ordered Hf0.75Ti0.25Se2 (space group R-3m) / rev-vdW-DF2 / formation energy from the elements -1.28 eV atom⁻¹